First-principles data

LiF surface with (100) orientation, reaction Li(CH3)* → Li vacancy + Li(CH3)(g) at a top Li atom (originally bonded to 5 F), 1.18 nm² cell by ωB97M-V//r²SCAN+rVV10 (remark: not checked against measurements) => energy required for desorption of the etch product 3.08 eV
Cu(111) with an adatom, reaction Cu(CH3COO)2* → Cu(CH3COO)2(g) at the added Cu atom (originally bonded to 3 Cu), 1.37 nm² cell by rev-vdW-DF2//r²SCAN+rVV10 (remark: not checked against measurements) => energy required for desorption of the etch product 2.23 eV
fluorinated anatase TiO2(101), with 10.3 F per nm², reaction Ti(CH3)4* → Ti vacancy + Ti(CH3)4(g) at a top Ti atom (originally bonded to 4 O and 2 F), 1.16 nm² cell by r²SCAN+rVV10 (remark: not checked against measurements; a state may be metastable) => energy required for desorption of the etch product 1.96 eV
AgCl(100), reaction Ag(acac)* → Ag vacancy + Ag(acac)(g) at a top Ag atom (originally bonded to 4 Cl), 1.81 nm² cell by rev-vdW-DF2//r²SCAN+rVV10 (remark: not checked against measurements; the whole slab distorted, so it may not be the real surface) => energy required for desorption of the etch product 2.30 eV
chlorinated m-HfO2(-111) with 9.2 Cl/nm², reaction Hf(en)* + 4 Cl* → Hf vacancy + HfCl4(en)(g) (en = ethylenediamine) at a top Hf atom (originally bonded to 4 O and 3 Cl), 1.31 nm² cell by RPBE//r²SCAN+rVV10 (remark: not checked against measurements; includes the strain of a crowded layer; may include a rearrangement of the surface) => energy required for desorption of the etch product -0.59 eV
GaF3(01-12) (6-fold coordinated site), reaction Ga(CH3)3* → Ga vacancy + Ga(CH3)3(g) at a top Ga atom (originally bonded to 6 F), 2.01 nm² cell by RPBE//r²SCAN+rVV10 (remark: not checked against measurements; a state may be metastable) => energy required for desorption of the etch product 0.79 eV
amorphous form of HfF4, reaction Hf(PMe3)2* + 4 F* → Hf vacancy + HfF4(PMe3)2(g) at a top Hf atom (originally bonded to 6 F), 1.39 nm² cell by HSE06-D3(BJ)//r²SCAN+rVV10 (remark: not checked against measurements; a state may be metastable; one site of one small amorphous model) => energy required for desorption of the etch product 3.17 eV
α-AlF3(01-12) at its fivefold-coordinated site, reaction Al(NH3)2* + 3 F* → Al vacancy + AlF3(NH3)2(g) at a top Al atom (originally bonded to 5 F), 1.92 nm² cell by rev-vdW-DF2//r²SCAN+rVV10 (remark: not checked against measurements; a state may be metastable) => energy required for desorption of the etch product 4.12 eV
fluorinated α-Al2O3(0001), with 15.3 F per nm², reaction Al(OCH3)* + 2 F* → Al vacancy + AlF2(OCH3)(g) at a top Al atom (originally bonded to 3 O and 3 F), 1.37 nm² cell by rev-vdW-DF2//r²SCAN+rVV10 (remark: not checked against measurements) => energy required for desorption of the etch product 4.34 eV
MgCl2 surface with (10-14) orientation, reaction Mg(HCOO)* + Cl* → Mg vacancy + MgCl(HCOO)(g) at a top Mg atom (originally bonded to 5 Cl), 1.56 nm² cell by ωB97M-V//r²SCAN+rVV10 (remark: not checked against measurements) => energy required for desorption of the etch product 3.35 eV
LaF3 surface with (0001) orientation, reaction LaCl3* → La vacancy + LaCl3(g) at a top La atom (originally bonded to 9 F), 1.33 nm² cell by HSE06-D3(BJ)//r²SCAN+rVV10 (remark: not checked against measurements) => energy required for desorption of the etch product 6.67 eV
ScF3(100) (6-fold coordinated site), reaction Sc(acac)3* → Sc vacancy + Sc(acac)3(g) at a top Sc atom (originally bonded to 6 F), 1.62 nm² cell by rev-vdW-DF2//r²SCAN+rVV10 (remark: not checked against measurements; a state may be metastable; crowded by its periodic images; includes a rearrangement of the surface; the vacancy's form may be peculiar to r2SCAN+rVV10) => energy required for desorption of the etch product 2.53 eV
Co(0001) with an adatom, reaction Co(PF3)3* → Co(PF3)3(g) at the added Co atom (originally bonded to 3 Co), 1.31 nm² cell by r²SCAN+rVV10 (remark: not checked against measurements; a state may be metastable) => energy required for desorption of the etch product 4.18 eV
CoCl2(10-14), reaction Co(CH3)* + Cl* → Co vacancy + CoCl(CH3)(g) at a top Co atom (originally bonded to 5 Cl), 1.49 nm² cell by r²SCAN+rVV10 (remark: not checked against measurements; another spin state is close in energy) => energy required for desorption of the etch product 2.27 eV
HfF4(100) + 1 HfF4 unit, reaction Hf(CH3)2* + 2 F* → HfF2(CH3)2(g) at the added Hf atom (originally bonded to 6 F), 1.52 nm² cell by r²SCAN+rVV10 (remark: not checked against measurements) => energy required for desorption of the etch product 1.98 eV
pristine MgO(100) surface, reaction Mg(acnac)2* + 2 H* (on O) → Mg vacancy holding 2 H + Mg(acnac)2(g) (acnac = 4-iminopent-2-en-2-olate) at a top Mg atom (originally bonded to 5 O), 1.41 nm² cell by RPBE//r²SCAN+rVV10 (remark: not checked against measurements) => energy required for desorption of the etch product 0.23 eV
fluorinated β-Ga2O3(010) with 11.6 F/nm², reaction Ga(acac)2* + F* → Ga vacancy + GaF(acac)2(g) at a top Ga atom (originally bonded to 3 F and 2 O), 1.37 nm² cell by r²SCAN+rVV10 (remark: not checked against measurements; a state may be metastable; the surface is metastable, as it has a lower form) => energy required for desorption of the etch product 5.15 eV
InF3(01-12), reaction In(hfac)3* → In vacancy + In(hfac)3(g) at a top In atom (originally bonded to 6 F), 1.17 nm² cell by r²SCAN+rVV10 (remark: not checked against measurements; a state may be metastable; crowded by its periodic images) => energy required for desorption of the etch product 2.90 eV
amorphous form of AlOF, reaction Al(C2H5)2* + F* → Al vacancy + AlF(C2H5)2(g) at a top Al atom (originally bonded to 4 F and 2 O), in a rebuilt form of the surface, 1.39 nm² cell by rev-vdW-DF2//r²SCAN+rVV10 (remark: not checked against measurements; a state may be metastable; one site of one small amorphous model) => energy required for desorption of the etch product 3.44 eV
fluorinated bixbyite In2O3(111), with 3.4 F per nm², reaction In* + 3 F* → In vacancy + InF3(g) at a top In atom (originally bonded to 3 O and 3 F), 1.78 nm² cell by RPBE//r²SCAN+rVV10 (remark: not checked against measurements) => energy required for desorption of the etch product 3.88 eV
ZnF2 surface with (110) orientation, reaction ZnCl2* → Zn vacancy + ZnCl2(g) at a top Zn atom (originally bonded to 5 F), 1.65 nm² cell by ωB97M-V//r²SCAN+rVV10 (remark: not checked against measurements; a state may be metastable) => energy required for desorption of the etch product 3.06 eV
F-covered monoclinic HfO2(-111), 18.3 F atoms/nm², reaction HfBr2* + 2 F* → Hf vacancy + HfF2Br2(g) at a top Hf atom (originally bonded to already come out onto the surface, 6.3 Å from its site, and has 6 F), in a rebuilt form of the surface, 1.31 nm² cell by r²SCAN+rVV10 (remark: not checked against measurements; the surface has many rebuilt forms, and lower ones may exist; the surface is metastable, as it has a lower form) => energy required for desorption of the etch product 2.95 eV
pristine NiO(100) surface, reaction Ni(HCOO)2* + 2 H* (on O) → Ni vacancy holding 2 H + Ni(HCOO)2(g) at a top Ni atom (originally bonded to 5 O), 1.38 nm² cell by ωB97M-V//r²SCAN+rVV10 (remark: not checked against measurements; another spin state is close in energy) => energy required for desorption of the etch product 3.21 eV
F-terminated wurtzite ZnO(10-10) with 11.9 F/nm², reaction ZnI2* → Zn vacancy + ZnI2(g) at a top Zn atom (originally bonded to 4 F and 1 O), 1.34 nm² cell by HSE06-D3(BJ)//r²SCAN+rVV10 (remark: not checked against measurements; a state may be metastable; the surface is metastable, as it has a lower form) => energy required for desorption of the etch product 2.47 eV
MgF2 surface with (110) orientation, reaction Mg(PMe3)* + 2 F* → Mg vacancy + MgF2(PMe3)(g) at a top Mg atom (originally bonded to 5 F), 1.58 nm² cell by r²SCAN+rVV10 (remark: not checked against measurements) => energy required for desorption of the etch product 6.50 eV
β-ZrF4(100) + 1 ZrF4 unit, reaction ZrCl* + 3 F* → ZrF3Cl(g) at the added Zr atom (originally bonded to 6 F), 1.54 nm² cell by rev-vdW-DF2//r²SCAN+rVV10 (remark: not checked against measurements) => energy required for desorption of the etch product 1.27 eV
bare h-La2O3(0001) slab, reaction La(acac)3* + 3 H* (on O) → La vacancy holding 3 H + La(acac)3(g) at a top La atom (originally bonded to 6 O), 1.20 nm² cell by ωB97M-V//r²SCAN+rVV10 (remark: not checked against measurements; a state may be metastable; crowded by its periodic images) => energy required for desorption of the etch product 4.66 eV
CaF2 surface with (111) orientation, reaction Ca(CH3)* + F* → Ca vacancy + CaF(CH3)(g) at a top Ca atom (originally bonded to 7 F), 1.52 nm² cell by HSE06-D3(BJ)//r²SCAN+rVV10 (remark: not checked against measurements) => energy required for desorption of the etch product 6.04 eV
CdF2(111), reaction Cd* + 2 F* → Cd vacancy + CdF2(g) at a top Cd atom (originally bonded to 7 F), 1.50 nm² cell by rev-vdW-DF2//r²SCAN+rVV10 (remark: not checked against measurements) => energy required for desorption of the etch product 3.79 eV
NiCl2 surface with (10-14) orientation, reaction Ni(OCH3)2* → Ni vacancy + Ni(OCH3)2(g) at a top Ni atom (originally bonded to 5 Cl), 1.44 nm² cell by HSE06-D3(BJ)//r²SCAN+rVV10 (remark: not checked against measurements) => energy required for desorption of the etch product 3.82 eV
SnF4 surface with (001) orientation, reaction SnCl4* → Sn vacancy + SnCl4(g) at a top Sn atom (originally bonded to 6 F), 1.65 nm² cell by HSE06-D3(BJ)//r²SCAN+rVV10 (remark: not checked against measurements; a state may be metastable) => energy required for desorption of the etch product 1.87 eV
F-covered monoclinic ZrO2(-111), 18.0 F atoms/nm², reaction Zr(CO)* + 4 F* → Zr vacancy + ZrF4(CO)(g) at a top Zr atom (originally bonded to already come out onto the surface, 6.4 Å from its site, and has 6 F), in a rebuilt form of the surface, 1.33 nm² cell by r²SCAN+rVV10 (remark: not checked against measurements; a state may be metastable; the surface has many rebuilt forms, and lower ones may exist; the surface is metastable, as it has a lower form) => energy required for desorption of the etch product 2.77 eV